| Crystal | Symmetry | Case | Functional | Remark | Result |
|---|---|---|---|---|---|
| SiO2(101) (α-cristobalite, OSiMe3: 2.4 nm⁻², OH: 2.4 nm⁻²) | - | C atom (in a molecule with no bond to the surface; bonded to 3 H and N; one of 2 alike) of intact adsorbed 1,3-dimethylimidazol-2-ylidene, coverage 0.61 per nm² | HSE06 ΔSCF on r2SCAN+rVV10 geometries | not checked against measurements; one of several forms of this termination | core-level C 1s binding-energy shift (relative to C bonded to 3 H and N in gaseous IMe) -0.56 eV |
| rhombohedral LaAlO3 | R-3c | Cr on Al's site, net spin 2 μB at charge +1 and 3 μB at charge 0 | HISS | such values missed their lab check | PL band width W(0 K) for electron capture by the +1 state 0.60 eV |
| 4H-silicon carbide | P63mc, hexagonal | Cl on the C site neighboring P on the Si site, in its lowest form at each charge | HSE06 | not checked against measurements | relaxation volume at charge +2, Fermi level at the top of the valence band 10.4 Å3; V_rel (q = +2, EF = CBM) 11.1 Å3; dΔE_f/dε for (001) in-plane biaxial strain (positive in tension), q = +2, εF = 0 at the VBM -361 meV/%; strain derivative of the defect formation energy for uniaxial stress along [100] (tensile strain positive), charge state +2, EF at the VBM, minimum over defect orientations -164 meV/%; strain coefficient of the formation energy (tension positive) for uniaxial loading along [100] with free lateral relaxation, most positive over orientations, charge +2, Fermi level at EV -101 meV/% |
| borophosphosilicate glass with three B and two P to 14 Si (modelled as Si28B6P4O75) | - | reaction P-O + HCl → P-Cl + H-O of one molecule with one P-O bond, at one 1.57 Å bond picked for a low transition state, with the attacked P bonded to 4 O, and the leaving O to 1 P and 1 Si at an angle of 151° to the bond | PBE0-D3(BJ) on r2SCAN+rVV10 geometries | not checked against measurements; the glass is a bond-switching model | encounter complex energy relative to the infinitely separated molecule and glass -0.48 eV |
| substrate-free HfO2 film 2 cation layers thick, cut parallel to the (001) plane of the tetragonal P42/nmc crystal | - | indexed on a 3.6 × 3.6 × 5.2 Å cell, with 2 H2O taken up on each face per 25 Å² cell | PBEsol on r2SCAN+rVV10 geometries | not checked against measurements; it may have no barrier to the lower form; sensitive to the arrangement of H; only metastable | magnitude of the vacuum-level step across the film 0.45 eV |
| zinc-blende GaP | F-43m | Pd on Ga's site, net spin 2 μB at charge +1 and 3 μB at charge 0 | r2SCAN + one-dimensional multiphonon theory with HSE06 coupling | the spin is unsure; from an extrapolated curve; such values missed their lab check badly, and real capture can be far faster | direct non-radiative multiphonon capture cross-section for holes at 300 K, defect initially in charge state 0 3e-14 cm² |
| bare GaN(10-10) | - | band of the O-H stretch of weakly hydrogen-bonded OH bonded to Ga (one mode per cell) at the reacting site after the step H2O(g) → OH* + H* (at two bonded surface atoms (bare Ga and bare N)), 1.3 nm² cell | PBEsol | the product may have lower forms | average interatomic distance in the bonds that stretch 0.978 Å |
| ZrO2(-111) (monoclinic, clean surface) | - | surface Zr atom (bonded to 6 O, and to F of the adsorbate; 0.8 Å below the adsorbate-free surface's top heavy atom; one of 2 alike) beside intact adsorbed ClF3, coverage 0.75 per nm² | PBEsol ΔSCF on r2SCAN+rVV10 geometries | its lab check passed, but had no case like this; at best metastable, as a reacted form is lower; less sure for a transition metal in a compound | binding energy offset of the zirconium 3d5/2 photoemission peak from the substrate's own peak -0.04 eV |
| Ir(100) with adsorbed SiH3OC(CH3)(CHC(CH3)(O)) | - | - | rev-vdW-DF2 | a lower, chelated state may have been missed | ΔZPE_ads -0.03 eV; Bader net charge Q_ads -0.43 e; work-function difference between the surface with and without the adsorbate, one adsorbate per 1.19 nm² -1.12 eV; top harmonic vibrational frequency of the adsorbed species 3031 cm-1 |
| dissociation step *Rh(CH2CHCH2)3 → *Rh(CH2CHCH2)2 + *CH2CHCH2 on I/Rh(111) with 3.8 I atoms per nm² already on the surface | - | 1.57 nm² cell | harmonic transition-state theory on RPBE//rev-vdW-DF2 | only an estimate, as no saddle converged | base-10 logarithm of the per-site reverse rate constant in s⁻¹ at 300 °C and unit coverages 3.8 |
| V_O containing one H in amorphous In_1Ga_1Mg_1O_x | - | mean over sites | r2SCAN + transition-state theory | a learned potential made the glass; not checked against measurements | log10 k_hop(100 °C) in s⁻¹, minimum-Ea H migration between metal cations, defect charge +1 -9.2; log10 k_hop(250 °C) in s⁻¹, minimum-Ea H migration between metal cations, defect charge +1 -2.7; log10 k_hop(400 °C) in s⁻¹, minimum-Ea H migration between metal cations, defect charge +1 0.9 |
| a regular Al atom (as a self-trapping site) near the interface of amorphous Al2O3 on amorphous InGaZn4O7 | - | 2.2 Å into the amorphous Al2O3 from interface 2, at a site bonded to 4 O | r2SCAN | one site in one model; shallow levels aren't counted | lowest-formation-energy charge state across the whole amorphous InGaZn4O7 band gap 0.00 e |
| zirconium trialuminide | I4/mmm, tetragonal | suspended 0.96 nm diameter [110]-oriented nanowire, D023 structure, 24 atoms per repeat, as Al18Zr6, 300 K, current along the wire | r2SCAN | not checked against measurements; magnetic here, unlike the bulk, perhaps spuriously; functionals differ widely on its moments; another spin state competes | ballistic conductance at E − EF = -0.2 eV 2.80 G₀; ballistic conductance at E − EF = -0.1 eV 1.81 G₀; ballistic conductance at E − EF = +0.1 eV 2.71 G₀; ballistic conductance at E − EF = +0.2 eV 2.34 G₀ |
| SiO2/4H-SiC(11-20) stack | - | C atom (bonded to 4 Si at 1.85 to 2.15 Å; 3.0 Å from the defect's centre; 3.8 Å into the 4H-SiC from the interface) at a C vacancy (charge -2; 6.9 Å into the 4H-SiC from the interface) in a stack | HSE06 | one small model of the interface | ground-state intrinsic atomic orbital (IAO) charge on the carbon atom -1.08 e |
| a shorted capacitor of polar (Pca21) Hf0.5Zr0.5O2 (111) between Rh(111) electrodes | - | 6 cation planes thick, ordered alloy, fcc Rh strained to fit the film, abrupt single-domain model, polarization counted from cubic fluorite, with 1/2 O removed for each outermost cation at its top interface | LDA on r2SCAN+rVV10 geometries | not checked against measurements | polarisation-induced change in mean electron barrier Δφn (both interfaces, up state minus down state) -0.02 eV; energy difference between polarization states (up minus down) 0.01 J/m² |
| As at the bcc Mo Σ11 (332)[1-10] symmetric tilt boundary | - | substituting for Mo 1.9 Å from the boundary plane, one solute atom per 0.93 nm² | r2SCAN | this method missed its lab check | E_seg relative to a substitutional site in bulk Mo (negative if bound) -0.86 eV |
| anatase titanium dioxide | I41/amd, tetragonal | Y on the Ti site neighboring interstitial H, charge +1, spin 1/2, about Cs symmetry, nucleus: Ti with 6 O at 1.82 to 2.13 Å, 2.13 Å from the atom with the most spin | HSE06 | a lower, rearranged state exists | ⁴⁷Ti hyperfine matrix eigenvalue with the smallest absolute value 2.52 MHz; principal value of A(⁴⁷Ti) with the second-largest magnitude 2.88 MHz; ⁴⁷Ti hyperfine matrix eigenvalue with the largest absolute value 3.05 MHz; core-polarization contribution to the ⁴⁷Ti isotropic hyperfine coupling -0.97 MHz |
| Ge(100)-(2×1), with one H on each dimer atom | - | band of the C-C stretch of CH3 bonded to C (mixed with the rock of CH3 bonded to C; the higher in wavenumber of 2 such; one mode per cell) at the reacting site after the step Ge-H* + Hf(NEtMe)4 → Ge-Hf(NEtMe)3* + HNEtMe, 1.3 nm² cell | r2SCAN+rVV10 | not checked against measurements; the product may have lower forms | IR band intensity per simulation cell (electric field along the surface normal) 3.1 km/mol |
| process WCl5(NiPr2)(g) + e⁻ → WCl4(NiPr2)(g) + Cl⁺(g) + 2e⁻ | - | - | r2SCAN-D4//ωB97X-D3(BJ) | not checked against measurements | 0 K thermochemical limit for the reaction 15.24 eV |
| zincblende aluminum antimonide | - | Gd on the Al site | G₀W₀@r2SCAN + r2SCAN+rVV10 relaxation energies | spin-orbit coupling matters here, and is left out; a charge may not be stable; not converged with the cell's size; not checked against measurements; 4f levels left out | (0/1-) level relative to the valence band maximum 1.90 eV |
| aqueous [Rh(NH3)4(H2O)2]³⁺ | - | octahedral, singlet | ωB97M-V/SMD//B3LYP-D4 with no outer waters | - | q_IAO(Rh) 1.24 e; IAO group charge q(NH₃), mean per ammine ligand 0.34 e; IAO charge per coordinated H2O (avg.) 0.20 e; IAO charge on the most positive H 0.447 e |
| Ga2O3 in the amorphous phase | - | O atom (bonded to 3 Ga at 1.84 to 1.89 Å) (the 4th highest in coupling of 4 such), defect-free, quenched sample 5 | r2SCAN with semicore states | such values missed their lab check; a learned potential made the glass | ¹⁷O QCC (C_Q) 3.44 MHz |
| the transition state of the gas-phase protolysis W(CH3)6 + HBr → W(CH3)5Br + CH4 | - | singlet path | ωB97X-D3(BJ) | - | length of the forming H–C bond 1.75 Å; Mayer's bond order for the nascent hydrogen-carbon bond 0.14 |
| amorphous indium-gallium oxide (1:5 In:Ga) | - | Ga atom (neighbours O at 1.85, 1.85 and 1.85 Å; nearest metal Ga at 2.78 Å; 1.99 Å from the defect) with the most spin in its sphere at an O vacancy (charge +1; the missing O was bonded to 3 Ga; nearest metals Ga at 1.9 Å, Ga at 2.0 Å, Ga at 2.4 Å, Ga at 2.9 Å and In at 3.7 Å) | LAK on r2SCAN geometries | not checked against measurements; a learned potential made the glass; the isotropic part lacks core polarization; this form is never the stable one in HSE06 | isotropic average Tr(A)/3 of the ⁶⁹Ga hyperfine tensor 1299 MHz; principal hyperfine parameter Aii(⁶⁹Ga), smallest by absolute value 1239 MHz; principal ⁶⁹Ga HFCC (middle in magnitude) 1242 MHz; gallium-69 principal hyperfine parameter A of largest magnitude 1414 MHz |
| single As_Si defect in the first atomic layer of Co/Si-terminated CoSi2(110) | - | - | BEEF-vdW on rescaled rev-vdW-DF2 geometries | the same calculation in rev-vdW-DF2 missed its lab check on pure metals | ΔE_sub (As from AsH3(g) − 3/2 H2(g), Si to Si(s)) -1.06 eV; segregation energy relative to the equivalent site 3.8 Å below the surface (negative if this site is favored) -1.19 eV |
| thermal ALD of CuAl2 on Al/Cu-terminated θ-CuAl2(101) from [Cu(iPr-amd)]2, then Al(N(CH3)2)3, then H2 | - | doses: 10 Pa for 2 s then 100 Pa for 10 s then 100 Pa for 10 s, with 5 s purges, iPr-amd: N,N'-diisopropylacetamidinate | a mean-field microkinetic model on optB88-vdW//rev-vdW-DF2 (worse than guessing on published processes) | this model missed its lab check; growth from the precursor alone may be false; the precursor already loosens a ligand as it lands; the model has no sink for the precursor's carbon, so any that stays limits growth; saturation is unsure, as dense layers rebuild the surface; growth, off the film's composition, with solid AlN favoured; the co-reactant alone keeps depositing its own metal | net GPC (Al, 300 °C) 0.00 atoms/nm²; net GPC (Cu, 300 °C) 0.27 atoms/nm² |
| hydroxylated wz-ZnO(0001) (5.6 μ-OH nm⁻²) | - | surface Zn atom (bonded to 3 O, and to C of the adsorbate; 1.0 Å below the adsorbate-free surface's top heavy atom) beside reacted AlEt3 (split into C4H10Al (on O) and C2H5 (on Zn)), coverage 0.92 per nm² | r2SCAN ΔSCF on r2SCAN+rVV10 geometries | its lab check passed, but had no case like this; the slab has an unscreened polarization field; other products may be lower | final-state contribution to the Zn 2p3/2 core-level shift relative to the substrate peak -0.25 eV |
| clean, distorted cubic TaN(100) surface | - | O atom (bonded to Mo, and to Ta of the surface) of intact adsorbed MoOCl4, coverage 0.65 per nm² | PBEsol ΔSCF on r2SCAN+rVV10 geometries | not checked against measurements; the thin slab distorts; the surface is metastable, as it has a lower form; partly dissociated, with a bond stretched by over 18%; the slab is probably too thin, so it may be 0.4 eV off; at best metastable, as a reacted form is lower | O 1s binding energy shift relative to O bonded to Mo in gas-phase MoOCl4 (work function of the adsorbate-free surface added) -5.66 eV |
| gaseous BMe3(PH3) | - | name: trimethyl(phosphine)boron | G0W0@ωB97X-D3(BJ)//ωB97X-D3(BJ) | - | electron binding energy of occupied level 1, numbered downward from the highest with degenerate levels taken together 10.2 eV; electron binding energy of occupied level 2, numbered downward from the highest with degenerate levels taken together 10.3 eV; electron binding energy of occupied level 3, numbered downward from the highest with degenerate levels taken together 12.6 eV; electron binding energy of occupied level 4, numbered downward from the highest with degenerate levels taken together 12.9 eV; electron binding energy of occupied level 5, numbered downward from the highest with degenerate levels taken together 13.7 eV; electron binding energy of occupied level 6, numbered downward from the highest with degenerate levels taken together 14.2 eV |
| amorphous In-Ga-Zn-O (In:Ga:Zn = 5:1:6) | - | 10 non-hydroxyl O atoms (those within 4 Å of the defect) at interstitial H (charge -1; as a hydroxyl; nearest metals Ga at 2.4 Å, In at 2.5 Å, Ga at 2.5 Å, Zn at 2.6 Å and Zn at 2.6 Å) | r2SCAN | not checked against measurements; a learned potential made the glass; it may ionize in a larger cell; metals trap two of the electrons, and in HSE06 such forms are almost never as stable as charge +1; includes a lasting rearrangement of the glass; without the cell's charged background, about 0.2 eV higher per unit of positive charge | average initial-state O 1s BE shift vs. the same atoms in the defect-free cell -0.06 eV |
| zincblende gallium arsenide | F-43m, cubic | N on the As site neighboring an As vacancy, net spin 0 μB at charge +3 and 1 μB at charge +2 | r2SCAN + one-dimensional multiphonon theory with HSE06 coupling | one charge is never the lowest (negative U); one charge would lose its carrier to a band; depends on where the coupling is taken; such values missed their lab check badly, and real capture can be far faster | direct non-radiative multiphonon capture cross-section for holes at 300 K, defect initially in charge state +2 8.4e-20 cm² |
| AlN(0001) with 3/4 ML of F (1 ML = one per top-layer Al atom) | - | surface Al atom (bonded to 3 N, and to Cl of the adsorbate; 1.7 Å below the adsorbate-free surface's top heavy atom) beside reacted SiH2Cl2 (split into ClH2Si (on Al and F) and Cl (on Al)), coverage 1.00 per nm² | r2SCAN ΔSCF on r2SCAN+rVV10 geometries | its lab check passed, but had no case like this; the slab has an unscreened polarization field; the slab's own field lowers the top's lines by roughly 0.55 eV against the substrate's; its calibration, in a metal, may not carry over; other products may be lower | Al 2p3/2 binding energy (referenced to the vacuum level of the adsorbate-free surface, calibrated to one measured line) 79.85 eV |